First-principles data

compound, space group, method, density [g/cm³], energy above competing phases [meV/atom]
tetragonal V3O4, No. 141, r2SCAN+U, 4.77, -2